Simulation summary

[DFT (PBEsol)] Hf3Ti2N5 (R-3m), +1% uniaxial strain along [0001]: average strain perpendicular to the loading direction = -0.286 %
[DFT (PBE)] MgCd3Te4 (P3m1), +3% uniaxial strain along [11-20]: average strain perpendicular to the loading direction = -1.002 %
[DFT (PBE)] PbGe7 (P3m1), +3.6% uniaxial strain along [1-100]: average strain perpendicular to the loading direction = -0.752 %
[DFT (PBEsol)] rhombohedral ScInGa₂O₆ (R3), +1% strain applied along the [1-100] axis: average strain perpendicular to the loading direction = -0.343 %
[rev-vdW-DF2] FeSe (P4/nmm), -1.5% uniaxial strain along [110] (remark: doubtful): average strain perpendicular to the loading direction = 0.385 %
[DFT (PBEsol)] BaNb3O6 (R3m), -0.5% uniaxial strain along [0001]: average strain perpendicular to the loading direction = 0.080 %
[DFT (r2SCAN)] tetragonal Hf₃Ge₂ (P4/mbm), +1.2% strain applied along the [110] axis: average strain perpendicular to the loading direction = -0.343 %
[DFT (PBEsol)] orthorhombic Pb₁₁Bi (Pmm2), +1.6% strain applied along the [001] axis (remark: doubtful: the k-mesh, or the interpolation on it, may be too coarse): average strain perpendicular to the loading direction = -0.449 %
[DFT (PBEsol)] Ca2Ni6P5 (I4/mmm), -1.5% uniaxial strain along [001]: average strain perpendicular to the loading direction = 0.454 %
[rev-vdW-DF2] rhombohedral TlSbPF (R3m), +0.75% strain applied along the [1-100] axis: average strain perpendicular to the loading direction = -0.430 %
[DFT (PBEsol)] hexagonal GaCrP (P-62m), +0.8% strain applied along the [1-100] axis: average strain perpendicular to the loading direction = -0.398 %
[DFT (LDA)] MnFeCo6 (P4/mmm), -2.4% uniaxial strain along [110]: average strain perpendicular to the loading direction = 0.568 %